DFT results

HISS gives a substitutional Mo impurity at the Ga site in monoclinic Ga₂O₃ (on the Ga site with 6 O neighbours at a mean 2.00 Å, net spin 0 μB at charge +3 and 1 μB at charge +2, in a metastable form at charge +3) (remark: such barriers missed their lab check, and real ones can be far lower) an electron capture barrier from Marcus theory (initial charge state +3) of 1.49 eV.
DFT (r2SCAN) predicts that a substitutional Au impurity at the Si site in zinc-blende SiGe (an ordered alloy, net spin 2 μB at charge +1 and 1 μB at charge 0) (remark: the spin is unsure; a lower electronic state was found; other motions may carry the capture; such barriers missed their lab check, and real ones can be far lower) has an electron capture barrier from Marcus theory (initial charge state +1) of 1.91 eV.